DFT results

## trigonal CSi2 (11-20) surface in P3m1, #156, d_slab = 9.6 Å
LDA results
electronic DOS in a window of about ±0.2 eV centered on the Fermi energy: 0.225 states/eV per atom

## tetragonal LaAuAl3 (100) surface in I4mm, #107, d_slab = 8.7 Å
PBE results
electronic DOS in a window of about ±0.2 eV centered on the Fermi energy: 0.650 states/eV per atom